compound	space group	system	functional	remark	result
AgLi5AlSn	R3m	Mg substituting for Ag, 1 in 4	DFT-PBEsol	-	N(E) within ~0.4 eV of E_F 0.324 states/eV per atom
Hf₂CN	P-3m1, No. 164	neutral C-on-N antisite, 36 atoms/cell	DFT-r2SCAN	-	N(E) within ~0.4 eV of E_F 0.270 states/eV per atom
Ta2Sn2Se3S5	-	sheet	DFT-PBE	-	N(E) within ~0.4 eV of E_F 0.316 states/eV per atom
HfTiSe₄	P-3m1, No. 164	Cl atom occupying a Se lattice site (next to 3 Hf), 25% Cl doping	r²SCAN+D3(BJ)	-	N(E) within ~0.4 eV of E_F 0.432 states/eV per atom
Pt₂AuAg	P2/m, No. 10	-	DFT-PBE	-	N(E) within ~0.4 eV of E_F 0.530 states/eV per atom
TaWS₃Se	-	Br atom occupying a Se lattice site in a sheet, 25% Br doping	DFT-PBEsol	-	N(E) within ~0.4 eV of E_F 0.382 states/eV per atom
hcp Mg	P6₃/mmc, No. 194	substitutional Ag dopant, 2.78% Ag doping	DFT-PBE	-	N(E) within ~0.4 eV of E_F 0.386 states/eV per atom
TaAsCl	P-6m2	Se substituting for Cl, 1 in 8	PBE+D3(BJ)	-	N(E) within ~0.4 eV of E_F 0.465 states/eV per atom
delta-TiH₂	Fm-3m, No. 225	-	DFT-PBEsol	-	N(E) within ~0.4 eV of E_F 0.468 states/eV per atom
TiMoAl₁₀	P312, No. 149	Hg atom occupying an Al lattice site (site 4 of 5), 1/30 substitution	DFT-r2SCAN	doubtful	N(E) within ~0.4 eV of E_F 0.487 states/eV per atom
Mo₂CuAl₅	P4/mmm, No. 123	vanadium atom occupying a Mo lattice site (next to 8 Al and 4 Cu), 25% V doping	DFT-PBEsol	doubtful	N(E) within ~0.4 eV of E_F 0.320 states/eV per atom
WMo₃N₄	P-6m2, No. 187	-	DFT-r2SCAN	-	N(E) within ~0.4 eV of E_F 0.355 states/eV per atom
IrPd₃	Pm-3m, No. 221	-	DFT (LDA)	-	N(E) within ~0.4 eV of E_F 1.368 states/eV per atom; mixing energy relative to Pd and Ir in the Fm-3m structure 129.8 meV/atom
TiMoN₂	P-3m1, No. 164	neutral B interstitial defect, 36 atoms/cell	DFT (LDA)	-	N(E) within ~0.4 eV of E_F 0.299 states/eV per atom
FeB-type TiSi	Pnma	neutral Ti vacancy, 32-atom cell	DFT-PBE	-	N(E) within ~0.4 eV of E_F 0.480 states/eV per atom
Ge₂Si₃C₃Sn₂	R3m, No. 160	In atom occupying a Ge lattice site (site 2 of 2), 12.5% In doping	DFT-PBE	-	N(E) within ~0.4 eV of E_F 0.102 states/eV per atom